Computed values

Calculations on the gas-phase dissociative electron attachment e⁻ + Ga(NHMe)3 → Ga(NHMe)2⁻ + NHMe with CCSD(T)//ωB97X-D3(BJ) (remark: not checked against measurements) yield a 0 K thermochemical limit for the reaction of 2.02 eV.
With HSE06, we obtain for Mn on Ga's site in beta-Ga2O3 (C2/m) (charge -1, spin 5/2, on the Ga site with 6 O at a mean 2.00 Å, about Cs symmetry, nucleus: O with 2 Ga at 1.80 to 1.89 Å and 1 Mn at 2.09 Å, 2.09 Å from the atom with the most spin, mean of 2 alike) an isotropic ¹⁷O HFCC of -8.44 MHz, an A_dip(¹⁷O) (A∥ = A_iso + 2A_dip) of -1.10 MHz, a ¹⁷O quadrupolar coupling constant C_Q of -4.81 MHz, an EFG asymmetry (V_xx − V_yy)/V_zz of 0.63, a ∫(ρ↑ − ρ↓) dV over the atom's Voronoi cell of 0.060 electrons and a spin-up minus spin-down s occupation in the atom's PAW sphere of 0.004 electrons.
Calculations on an O atom (bonded to 2 Ga and 1 Zn; 2.20 Å from the defect) at interstitial H (charge -1; as a hydroxyl; nearest metals Ga at 2.5 Å, Ga at 2.5 Å, Ga at 2.6 Å, Ga at 3.0 Å and Ga at 3.1 Å) in amorphous gallium zinc oxide with an atomic Ga:Zn ratio of 2:1 with LAK on r2SCAN geometries (remark: such values missed their lab check; a learned potential made the glass; metals trap two of the electrons; includes a lasting rearrangement of the glass) yield a ¹⁷O QCC (C_Q) of 5.29 MHz.
Calculations on H_i close to the Ge(001)–HfO2 boundary (3.9 Å into the Ge from interface 1, the upper (001) face of Ge against HfO2, bonded to 1 Ge at charge +1, bonded to 1 Ge at charge -1, Fermi level at the VBM of Ge, against H2 molecules) with r²SCAN (remark: one site in one model; includes a wider rearrangement of the stack; not converged with the cell's size; its depth differs with its charge; not checked against measurements) yield a defect formation energy in charge state +1 of -1.13 eV.
With r2SCAN+rVV10, we obtain for the reaction GeH3Cl(g) → GeH3* + Cl* (dissociative adsorption) at neighbouring atoms of two dimers in one row (bare Si and bare Si) on otherwise H-terminated Si(001)-(2×1) (2.36 nm² cell) a product-state bond length of the newly formed Ge–Si bond of 2.38 angstrom and a product-state bond length of the newly formed Cl–Si bond of 2.09 angstrom.
With r²SCAN, we obtain for Ti on Hf's site next to interstitial Li in monoclinic HfO2 (P21/c) (charge +1, atom: Li with 5 O at 1.84 to 2.13 Å, 1 Ti at 2.37 Å and 2 Hf at 2.65 to 2.84 Å, part of the defect) a Li Bader charge q (ground state) of 0.83 e.
With r²SCAN, we obtain for Be substituting for Ta in amorphous Ta50N32O18 (mean over sites) (remark: not checked against measurements; a learned potential made the glass) an E_sub (vs. bulk Be and bulk Ta) of 0.22 eV.
With r²SCAN, we obtain for a Zn atom (bonded to 4 O at 1.95 to 2.04 Å) in amorphous gallium zinc oxide with an atomic Ga:Zn ratio of 1:5 (defect-free, quenched sample 5) (remark: such values missed their lab check; a learned potential made the glass) a ⁶⁷Zn quadrupole coupling constant (C_Q) of -16.5 MHz and an electric-field-gradient (EFG) asymmetry η of 0.76.
Calculations on an ordered monolayer of the sulfonic acid C6H6O3S (R-SO3H → RSO3* + H*, R = phenyl, H* on a surface anion) on pristine (0001) surface of hexagonal La2O3 with rev-vdW-DF2 (remark: not checked against measurements; a small difference, which magnifies errors; at one density or more, includes a rearrangement of the surface) yield a grafting energy per additional molecule between grafting densities of 2.99 and 3.74 nm⁻² (negative = favourable) of -3.2 eV and a grafting energy per additional molecule between grafting densities of 3.74 and 4.99 nm⁻² (negative = favourable) of -0.9 eV.
With RPBE, we obtain for H diffusion along the Σ5 (210)[001] symmetric tilt grain boundary in fcc Al (remark: the same calculation in r2SCAN missed its lab check) an activation energy Q for diffusion parallel to [001], incl. any defect formation of 0.23 eV, an activation energy Q for diffusion parallel to [1-20], incl. any defect formation of 0.23 eV, an activation energy in the easiest direction minus the bulk value of 0.05 eV and an activation enthalpy of s·δ·D_gb relative to volume diffusion, lowest-energy direction of -0.22 eV.
With DD-PBE0 on HSE06 geometries, we obtain for a pair made of a P-for-Si substitution and interstitial F in 4H-silicon carbide (4H polytype, charge +1, spin 1/2, on the quasi-cubic site of Si, about C1 symmetry, nucleus: Si with 4 C at 1.87 to 1.89 Å, 4.39 Å from the atom with the most spin) (remark: this charge is never the stable one) a ∫(ρ↑ − ρ↓) dV over the atom's Voronoi cell of 0.015 electrons.
With B3LYP-D4/C-PCM, we obtain for the aqueous cleavage of the Si-O bond of Si(OH)3-OZr(OH)3 (a cluster model of a silicate of Zr) by water (helped by H3PO4) (3 further explicit waters, etchant at 1 mol/L, associative path) (remark: this method missed its lab check; the metal has fewer neighbors than in many solids, so may react far more easily than its film; the metal may hold too few waters; forms with a further bridge, which can be much lower, were left out) a free energy rise between the two structures that determine the ωB97M-V barrier (25 °C) of 89.4 kJ/mol.